Simulation summary

formula, symmetry, system, method, result
Cd3MnSe4, P-42m, on the lattice of MnHg3Se4, r²SCAN, highest zone-centre vibration of the computed cell 221.2 cm⁻¹; largest spin moment on one atom 4.462 μB
ordered Hf0.5Ti0.5SSe, P2/m, -, r2SCAN+D3(BJ), highest zone-centre vibration of the computed cell 327.3 cm⁻¹
wurtzite GaN, P63mc, -, GGA-PBEsol, highest zone-centre vibration of the computed cell 677.9 cm⁻¹
In2SeBr4, I4/mmm, -, MACE-MPA-0 (machine-learned potential), highest zone-centre vibration of the computed cell 163.3 cm⁻¹